Simulation summary

Calculations on Ru_Al in w-AlN (spin-polarized, total moment 0 μB at charge state +1 and 1 μB at charge state 0) with hybrid DFT (HSE06) (remark: such values missed their lab check) yield a relaxation energy in charge state +1, from the equilibrium geometry of charge state 0 of 0.78 eV, a Huang-Rhys parameter for charge state +1, from the relaxed geometry of charge state 0 of 12, an effective phonon energy ħΩ in charge state +1, along the +1/0 configuration coordinate of 54 meV, a relaxation energy in charge state 0, from the equilibrium geometry of charge state +1 of 0.78 eV, a Huang-Rhys parameter for charge state 0, from the relaxed geometry of charge state +1 of 13 and an effective phonon energy ħΩ in charge state 0, along the +1/0 configuration coordinate of 53 meV. With scalar-relativistic LDA, we obtain for an isolated He⁰–Sb⁰ atom pair (lowest-lying state found, classical elastic scattering, repulsive part of the interaction, vs. relative kinetic energy) (remark: not checked against measurements) a diffusion cross section at 100 eV of 1.80 Å², a diffusion cross section at 300 eV of 0.894 Å², a diffusion cross section at 1000 eV of 0.362 Å² and a diffusion cross section at 3000 eV of 0.135 Å². Calculations on an Sn atom adsorbed on free-standing graphene containing a divacancy with 4 N-for-C substitutions around its edge with HSE06+rVV10 on r2SCAN+rVV10 geometries (remark: the same calculation in r2SCAN+rVV10 missed its lab check) yield an E_ads at the most favorable site, referenced to the isolated atom, positive for binding of 5.29 eV, a penetration transition-state energy vs. free atom of -2.12 eV, a most favorable site energy, adatom on the perfect sheet as reference of -4.83 eV and a ΔE_TS for passing through the sheet (ref. adatom on pristine sheet) of -1.66 eV. Calculations on the ligand detachment step on Mo(111) (Mo((CH3)3CN)(N(CH3)2)* → (CH3)3CN* + Mo(N(CH3)2)*) with harmonic transition-state theory on RPBE//rev-vdW-DF2 yield a log10 k_fwd (s⁻¹) at 200 °C of -1.4, a log10 k_fwd (s⁻¹) at 300 °C of 1.0, a log10 k_fwd (s⁻¹) at 400 °C of 2.8 and a 300 °C reverse rate constant per site at unit coverages, log10(k/s⁻¹) of 5.1.